We ran r2SCAN+D4 on SiTeSe (space group P2_1/c, #14) and found that its density ρ is 4.16 g/cm³ and its E_hull (compound itself excluded from the hull) is 14 meV atom⁻¹.
We ran r²SCAN on Nb11ReB12 (space group Pm, #6) and found that its density ρ is 8.21 g/cm³, its E_hull (compound itself excluded from the hull) is 25 meV atom⁻¹, its cohesive energy Ec is 7.13 eV atom⁻¹ and its DOS at EF is 0.28 per eV per atom.
We ran rev-vdW-DF2 on MoS3 (space group P2_1/m, #11) and found that its density ρ is 4.58 g/cm³, its E_hull (compound itself excluded from the hull) is 312 meV atom⁻¹ and its DOS at EF is 0.60 per eV per atom.
When Y2HfO5 (space group C2/c, #15) is calculated with r²SCAN, the density ρ is 6.65 g/cm³, the E_hull (compound itself excluded from the hull) is 79 meV atom⁻¹ and the cohesive energy Ec is 7.40 eV atom⁻¹.
We ran r2SCAN+rVV10 on CsGa3Zr3Te3 (space group Immm, #71) and found that its density ρ is 6.09 g/cm³, its E_hull (compound itself excluded from the hull) is 110 meV atom⁻¹, its cohesive energy Ec is 4.38 eV atom⁻¹ and its DOS at EF is 0.33 per eV per atom.
When Mn10AlSi9N20 (space group I-4, #82) is calculated with r²SCAN, the density ρ is 4.35 g/cm³, the E_hull (compound itself excluded from the hull) is 22 meV atom⁻¹, the cohesive energy Ec is 5.37 eV atom⁻¹ and the DOS at EF is 0.23 per eV per atom.
When Ce2ZnZr5N10 (space group Cm, #8) is calculated with r²SCAN, the density ρ is 6.73 g/cm³, the E_hull (compound itself excluded from the hull) is 16 meV atom⁻¹ and the cohesive energy Ec is 6.37 eV atom⁻¹.
We ran r²SCAN on Lu7As3Se6 (space group P-31m, #162) and found that its density ρ is 7.84 g/cm³, its E_hull (compound itself excluded from the hull) is 7 meV atom⁻¹ and its cohesive energy Ec is 5.32 eV atom⁻¹.
When rock salt ScP is calculated with r2SCAN+rVV10, the density ρ is 3.38 g/cm³, the cohesive energy Ec is 5.59 eV atom⁻¹ and the DOS at EF is 0.105 per eV per atom. When ScP (Fm-3m) is measured, the density is 3.365 g/cm³ (NaCl type, powder, x-ray density) and the cohesive energy is 1062 kJ/mol (heats of formation).
We ran r2SCAN+rVV10 on Sr5Bi2Te2 (space group P2_1, #4) and found that its density ρ is 5.56 g/cm³, its E_hull (compound itself excluded from the hull) is 42 meV atom⁻¹ and its cohesive energy Ec is 3.71 eV atom⁻¹.
We ran r²SCAN on Hf12Nb37Ge23 (space group Pm, #6) and found that its density ρ is 9.44 g/cm³, its E_hull (compound itself excluded from the hull) is 22 meV atom⁻¹, its cohesive energy Ec is 6.16 eV atom⁻¹ and its DOS at EF is 0.36 per eV per atom.
We ran r²SCAN on LaAsS (space group Pnma, #62) and found that its density ρ is 5.67 g/cm³, its E_hull (compound itself excluded from the hull) is -90 meV atom⁻¹, its cohesive energy Ec is 5.15 eV atom⁻¹ and its DOS at EF is 0.00 per eV per atom.